{"formula": "Mn-doped 4H-SiC (P6₃mc, 1.56% of Si sites substituted, 7.6×10²⁰ cm⁻³)", "case": "neutral impurity under periodic boundary conditions, cubic-like (k) site surrounded by 4 C, site-symmetry group 3m, cell held at the undoped r2SCAN lattice, without spin-orbit coupling", "xc": "LAK on r2SCAN geometries", "remark": "not checked against measurements; another form is close in energy, and other methods may prefer it", "calculated mean energy of the minority-spin Mn d level in the gap (above the valence band edge) [eV]": 3.05, "calculated bottom of the minority-spin Mn d level in the gap (above the valence band edge) [eV]": 2.91, "calculated top of the minority-spin Mn d level in the gap (above the valence band edge) [eV]": 3.23, "filling of the minority-spin Mn d level in the gap [%]": 0.0, "share on Mn of the minority-spin Mn d level in the gap [%]": 75}